Gd3GaO [Pm-3m] / r2SCAN / ε′(633 nm) -5.9 / absorptive part ε2 of the complex permittivity for 633 nm light 23